formula	symmetry	system	theory	compression modulus [GPa]
MgSnS2	P4/mmm	on the lattice of MgSnSe2	MACE-MPA-0 (machine-learned potential)	34